formula; space group; case; method; remark; result
PtAl2; Fm-3m; Au on Al's site, rich limits set by the pure elements or spontaneous vacancies, ignoring other compounds; PBEsol on r2SCAN geometries; not checked against measurements; "solution energy of Au under Pt-rich conditions, relative to bulk Au 0.00 eV; solution energy of Au under Al-rich conditions, relative to bulk Au 1.30 eV"
IrO2; No. 136; He bound to the Ir vacancy, He next to 6 O, including the vacancy's formation, He taken from He gas, removed Ir referred to the pure element; r2SCAN; not checked against measurements; "solution energy without ZPE correction 4.91 eV; solution energy E_sol including zero-point energy 5.01 eV"
Ta4N5; I4/m; interstitial O, most stable site, O next to 3 Ta and 4 N, O taken from O2 gas; r2SCAN+rVV10 on rescaled r2SCAN geometries; not checked against measurements; "solution energy without ZPE correction 0.48 eV; dissolution energy with r2SCAN zero-point correction 0.55 eV"
W; Pm-3n; B trapped at a vacancy, the lowest of the inequivalent W sites, B next to 8 W, including the vacancy's formation, B taken from B2H6 with release of H2; PBEsol on rescaled r2SCAN geometries; not checked against measurements; "solution energy without ZPE correction 2.41 eV; dissolution energy with r2SCAN zero-point correction 2.04 eV"
RhSi; Pnma; Pd on Si's site, rich limits set by the pure elements or spontaneous vacancies, ignoring other compounds; RPBE on r2SCAN geometries; not checked against measurements; "solution energy of Pd under Rh-rich conditions, relative to bulk Pd 1.24 eV; solution energy of Pd under Si-rich conditions, relative to bulk Pd 2.82 eV"
HfB2; No. 191; iridium interstitial (Ir(i)); r2SCAN; "not checked against measurements; may not be converged with the cell's size; it pushes an atom of B off its site"; solution energy of Ir relative to bulk Ir 8.48 eV
interstitial Tl in amorphous Al2O3; -; charge 0, mean over cells' lowest sites; PBEsol on r2SCAN geometries; "not checked against measurements; a learned potential made the glass; charge or spin leaves the guest in some cells"; "solution energy relative to bulk Tl 2.50 eV; solution energy relative to a free Tl atom 0.12 eV"
an extra Ta atom in amorphous Ta50Si20N30; -; relaxed from the largest voids, mean over sites; RPBE on r2SCAN geometries; "not checked against measurements; a learned potential made the glass; an estimate, as the glass settled further at some sites"; solution energy relative to bulk Ta 0.20 eV